First-principles data

MoCoP in P21/m / r²SCAN / electronic DOS at the Fermi energy: 0.39 per eV per atom
Y2Ni4Al5 in Fmmm / r²SCAN / electronic DOS at the Fermi energy: 0.39 per eV per atom
Fe2CoGe in F-43m / r²SCAN / electronic DOS at the Fermi energy: 0.67 per eV per atom
lanthanum ruthenium arsenide (LaRu2As2) in I4/mmm, #139 / r²SCAN / electronic DOS at the Fermi energy: 0.47 per eV per atom
CaMgPt4 intermetallic in F-43m, #216 / r²SCAN / electronic DOS at the Fermi energy: 1.00 per eV per atom
CaIrInSn intermetallic in Amm2, #38 / r²SCAN / electronic DOS at the Fermi energy: 0.40 per eV per atom
La3NiGa8Al2 intermetallic in Pmmm, #47 / r²SCAN / electronic DOS at the Fermi energy: 0.26 per eV per atom
Co3Ni3Ir in P63/m / r²SCAN / electronic DOS at the Fermi energy: 0.87 per eV per atom
neptunium beryllium silicide (NpBe2Si2) in P4/nmm, #129 / r²SCAN / electronic DOS at the Fermi energy: 0.33 per eV per atom
Ba6Zn2In in Immm / r²SCAN / electronic DOS at the Fermi energy: 0.67 per eV per atom
yttrium bismuth arsenide (Y3Bi2As) in P-3m1, #164 / r2SCAN+rVV10 / electronic DOS at the Fermi energy: 0.13 per eV per atom
Y8CSe4S3 in R-3m / r²SCAN / electronic DOS at the Fermi energy: 0.32 per eV per atom